Crystal, Symmetry, System, Theory, Remark, Result
tungsten (W), "Pm-3n, no. 223", "vacancy-mediated migration of germanium, on W's site, paired with a vacancy of W", PBEsol on r2SCAN geometries, the same calculation in r2SCAN missed its lab check on differences between solutes, activation energy of diffusion with equilibrium vacancies 6.09 eV; activation energy of diffusion at a fixed vacancy concentration 2.34 eV
Al1 Mo3, "Pm-3n, no. 223", "vacancy-mediated migration of zinc, on Mo's site, paired with a vacancy of Mo, rich limits set by the pure elements or spontaneous vacancies, ignoring other compounds", PBEsol on r2SCAN geometries, the same calculation in r2SCAN missed its lab check; an upper bound; diffusion in real samples may be far faster, activation energy of diffusion with equilibrium vacancies (Mo-rich) 5.88 eV; activation energy of diffusion with equilibrium vacancies (Al-rich) 5.56 eV